DFT results

NiRu (space group Pm-3m), at 1.5 GPa by SevenNet-0 (machine-learned potential) → B0 257 GPa
rhombohedral Sn2Ge5C (space group R3m, rhombohedral) by DFT (LDA) → B0 76 GPa
Pb2TiSnO6 (space group P4/mmm) by SevenNet-0 (machine-learned potential) → B0 168 GPa
tetragonal HfVCN (space group P4/mmm, tetragonal) by MACE-MPA-0 (machine-learned potential) → B0 244 GPa
cubic titanium orthosilicate (space group F-43m, cubic) by AM05 → B0 115 GPa
cubic titanium(III) phosphide (space group Fm-3m, cubic) by PET-MAD-S 1.6 (machine-learned potential) → B0 126 GPa
inverse Heusler CoTi2Si by PET-OMat-S (machine-learned potential) → B0 154 GPa
trigonal Al2CS (space group P3m1, trigonal) by DFT-PBEsol → B0 95 GPa
cubic Al3Rh (space group Pm-3m, cubic) by DFT-PBE → B0 138 GPa
tetragonal SnAl2 (space group I4/mmm, tetragonal) by PET-OMAD-S (machine-learned potential) (remark: doubtful: it relaxed to a cell whose proportions differ from the given one's by over 8%) → B0 60 GPa
trigonal Sc2InN3 (space group P-3m1, trigonal), using the YSc2N3 cell parameters by DFT-PBE → B0 151 GPa
TeMoO6 (space group P4mm) by DFT-PBEsol → B0 181 GPa